Calculated properties

rev-vdW-DF2 predicts that scission of surface-bound HCOOH into surface-bound HCO and OH on Ru(10-15) predosed with O to 8.9 atoms/nm² (supercell area of 1.35 nm²) (remark: this method missed its lab check on clean surfaces' barriers; the barrier may be too high, as the path starts above the reactants' lowest state; the layer rearranges into a higher form than its reference, and a lower one may exist; the search may have missed a lower arrangement of the layer; any barrier to entering the layer is left out) has an ETS relative to the gas-phase reactant of 0.30 eV.

optB88-vdW//rev-vdW-DF2 predicts that the reaction Pt(CH3)2(CO)2* → Pt(CH2)(CH3)(CO)2* + H* on Si-terminated PtSi(011) (axes b < a < c) precovered with 2.5 H per nm² (supercell area of 1.58 nm²) (remark: the same calculation in rev-vdW-DF2 missed its lab check on clean surfaces' barriers) has an ETS relative to the gas-phase reactant of 0.04 eV and a transition-state destabilisation relative to the clean surface, both energies referenced to the gas (positive = less stable) of 0.72 eV.

RPBE//rev-vdW-DF2 predicts that the reaction Si2Cl6* → 2 SiCl3* on Si-terminated C54-TiSi2(111) precovered with 3.3 (Cp) per nm² (supercell area of 1.82 nm²) (remark: only an estimate, as no saddle converged) has an ETS relative to the gas-phase reactant of 2.90 eV.

r2SCAN+rVV10//rev-vdW-DF2 gives the reaction Si2Cl6* → 2 SiCl3* on Ni/Si-terminated NiSi(111) precovered with 7.8 Ni per nm² (supercell area of 1.16 nm²) (remark: the same calculation in rev-vdW-DF2 missed its lab check on clean surfaces' barriers; the path may rise further; only an estimate, as no saddle converged; the top lies below the separated reactants or products) an ETS relative to the gas-phase reactant of -1.56 eV.

optB88-vdW//rev-vdW-DF2 predicts that the SiH3N(CH3)2* → N(CH3)2* + SiH3* step on Si-terminated tetragonal-phase MoSi2(112) at an Cl pre-coverage of 8.1 nm⁻² (supercell area of 1.24 nm²) (remark: the same calculation in rev-vdW-DF2 missed its lab check on clean surfaces' barriers; the layer has a lower arrangement that the search missed; the surface itself rearranges; the layer rearranges into a higher form than its reference, and a lower one may exist; may include a further rebuilding of the surface) has an ETS relative to the gas-phase reactant of 2.72 eV.

r2SCAN+rVV10//rev-vdW-DF2 gives the decomposition of surface-bound CH3OH to surface-bound CH2OH and H on Mo(110) with 7.1 coadsorbed CO per nm² (supercell area of 1.12 nm²) (remark: the same calculation in rev-vdW-DF2 missed its lab check on clean surfaces' barriers; any barrier to entering the layer is left out) an ETS relative to the gas-phase reactant of -0.56 eV.

r2SCAN+rVV10//rev-vdW-DF2 predicts that HCHO* → HCO* + H* on EtCp-precovered Rh(111) (1.9 EtCp/nm²) (supercell area of 1.57 nm²) (remark: the same calculation in rev-vdW-DF2 missed its lab check on clean surfaces' barriers; any barrier to entering the layer is left out; the slab's lower magnetic state isn't used) has an ETS relative to the gas-phase reactant of -1.21 eV.

optB88-vdW//rev-vdW-DF2 predicts that the SiH3SiHSiH3–H bond-breaking step Si3H8* → SiH3SiHSiH3* + H* on Si-terminated t-WSi2(112) with 9.6 CO nm⁻² preadsorbed (supercell area of 1.24 nm²) (remark: the same calculation in rev-vdW-DF2 missed its lab check on clean surfaces' barriers; the layer has a lower arrangement that the search missed; the surface itself rearranges; counts from the reactant's rearranged layer; the top may be too high, as its layer is in a higher form than the reactant's; the search may have missed a lower arrangement of the layer; may include a further rebuilding of the surface; the layer is metastable; the top lies below the separated reactants or products) has an ETS relative to the gas-phase reactant of 0.87 eV and a transition-state destabilisation relative to the clean surface, both energies referenced to the gas (positive = less stable) of 1.11 eV.

optB88-vdW//rev-vdW-DF2 gives the reaction Ru(tmm)(CO)3* → Ru(CH2C(CH)CH2)(CO)3* + H* on Al-terminated RuAl(100) precovered with 16.1 H per nm² (1.61 nm² cell, tmm: trimethylenemethane) (remark: the same calculation in rev-vdW-DF2 missed its lab check on clean surfaces' barriers; any barrier to entering the layer is left out) an ETS relative to the gas-phase reactant of -0.99 eV.

optB88-vdW//rev-vdW-DF2 gives Ti(CH3)Cl3(a) → TiCl3(a) + CH3(a), Ti5Si3(0001), Si/Ti termination (remark: the same calculation in rev-vdW-DF2 missed its lab check; a stray imaginary mode, so a lower structure may lie near; the program warned about an electronic state; it probably has a faster way to split) an ETS relative to the gas-phase reactant of -2.58 eV.

rev-vdW-DF2 gives dissociation of adsorbed Si3H8 into SiH3SiH2SiH2* and H* on Si-terminated CoSi2(111) bearing 6.3 CH2CHCH2 per nm² (supercell area of 1.12 nm²) (remark: this method missed its lab check on clean surfaces' barriers; the barrier may be too high, as the path starts above the reactants' lowest state; the surface itself rearranges; the layer rearranges into a higher form than its reference, and a lower one may exist; the search may have missed a lower arrangement of the layer; a lower path may have been missed; only an estimate, as no saddle converged) an ETS relative to the gas-phase reactant of 1.04 eV.

r2SCAN+rVV10//rev-vdW-DF2 gives the reaction CH3OH* → CH2OH* + H* on Ir(211) precovered with 1.6 (MeCp) per nm² (1.82 nm² cell) (remark: the same calculation in rev-vdW-DF2 missed its lab check on clean surfaces' barriers; any barrier to entering the layer is left out) an ETS relative to the gas-phase reactant of -0.46 eV.

optB88-vdW//rev-vdW-DF2 gives the reaction TiCl4* → TiCl3* + Cl* on Al-terminated γ-TiAl(110) precovered with 8.8 Cl per nm² (1.37 nm² cell) (remark: the same calculation in rev-vdW-DF2 missed its lab check on clean surfaces' barriers; the layer has a lower arrangement that the search missed; the surface itself rearranges; the layer rearranges into a higher form than its reference, and a lower one may exist; the search may have missed a lower arrangement of the layer; may include a further rebuilding of the surface; the layer is metastable; only an estimate, as no saddle converged) an ETS relative to the gas-phase reactant of 2.21 eV.

RPBE//rev-vdW-DF2 predicts that the reaction Ni(EtCp)2* → Ni(cyclo[C(CHCH3)CHCHCHCH])(EtCp)* + H* on Al/Ni-terminated NiAl(110) precovered with 11.0 H per nm² (supercell area of 1.64 nm²) has an ETS relative to the gas-phase reactant of 1.70 eV and a transition-state destabilisation relative to the clean surface, both energies referenced to the gas (positive = less stable) of 0.30 eV.

RPBE//rev-vdW-DF2 predicts that SiCl2F2* → SiClF2* + Cl* on Si-terminated ZrSi2(021) (c < a < b) (remark: DFT didn't follow the whole path) has an ETS relative to the gas-phase reactant of 0.76 eV.

optB88-vdW//rev-vdW-DF2 predicts that the reaction SiH2Cl2* → SiHCl2* + H* on Si-terminated Mo3Si(110) precovered with 14.8 F per nm² (1.35 nm² cell) (remark: the same calculation in rev-vdW-DF2 missed its lab check on clean surfaces' barriers; the layer has a lower arrangement that the search missed; the surface itself rearranges; counts from the reactant's rearranged layer; may include a further rebuilding of the surface) has an ETS relative to the gas-phase reactant of 1.13 eV.

r2SCAN+rVV10//rev-vdW-DF2 predicts that the reaction Si3H8* → SiH3SiH2SiH2* + H* on Si-terminated IrSi(011) (axes b < a < c) precovered with 5.1 F per nm² (1.57 nm² cell) (remark: the same calculation in rev-vdW-DF2 missed its lab check on clean surfaces' barriers; any barrier to entering the layer is left out) has an ETS relative to the gas-phase reactant of -0.87 eV.

RPBE//rev-vdW-DF2 predicts that SiH2(CH3)2(ads) → SiH2CH3(ads) + CH3(ads) on Ni(111) (remark: the path may rise further; it probably has a faster way to split; only an estimate, as no saddle converged; further bonds break past the saddle) has an ETS relative to the gas-phase reactant of 0.37 eV.